Computed values

- TbDyCl3 (C2/m, no. 12): r²SCAN+rVV10 (remark: 4f levels left out) energy above hull 0.0 meV/atom, density 5.59 g/cm³
- Na(NH3)2Br (C2/c, no. 15): r²SCAN+rVV10 hole mass (at 10° from [10−1]) 2.2 m_e, hole mass (at 23° from [101]) 8.2 m_e, hole mass (along b) 9.7 m_e
- CeHIBr (P-3m1, no. 164): r²SCAN+rVV10 magnetisation 0.11 T
- LaPd4Zn8 (I4/mmm, no. 139): r2SCAN meta-GGA colour CIELAB (L*) 83, colour CIELAB (a*) 2, colour CIELAB (b*) 8, colour CIELAB (C*) 8
- CrGe (Amm2, no. 38): r2SCAN meta-GGA bulk modulus 82 GPa
- Rb2TlRuCl6 (I4/m, no. 87), 99Ru Mössbauer spectrum: r²SCAN+rVV10 isomer shift against Ru metal (Ru) -0.67 mm/s, quadrupole coupling (Ru) -1.60 mm/s, field gradient Vzz (Ru) -20.7 ×10²¹ V/m², field gradient's asymmetry (Ru) 0.00
- CuAgZnGa (P4mm, no. 99): r2SCAN meta-GGA interband ε2 (0.5 eV) 34, interband ε2 (0.75 eV) 35, interband ε2 (1 eV) 29, interband ε2 (1.25 eV) 28, interband ε2 (1.5 eV) 27, interband ε2 (2 eV) 23
- Co2Rh3Pd (Cmcm): r2SCAN meta-GGA volume 13 Å³ per atom
- C12H9Cl4N2O2 (P-1): r²SCAN+rVV10 shifted to the HSE06 gap refractive index at long wavelengths 2.13, electronic permittivity 4.54, refractive index at 589 nm 1.93, birefringence at long wavelengths 0.658, birefringence at 589 nm 0.981, onset of direct absorption at 1 per μm 1.27 eV
- Y7Cu3 (P63mc, no. 186): r2SCAN meta-GGA electrons per atom (filled shells, Y 4d) 2.1, band centre from the Fermi level (filled shells, Y 4d) -1.28 eV, electrons per atom (filled shells, Cu 3d) 9.7, band centre from the Fermi level (filled shells, Cu 3d) -3.38 eV
- Ba4Nb25O40 (P2/m, no. 10): r2SCAN meta-GGA states at the Fermi level 0.17 per eV per atom
- SrCuScSe3 (Pnma): r2SCAN meta-GGA energy above hull 6 meV/atom, cohesive energy 4.57 eV/atom, density 5.14 g/cm³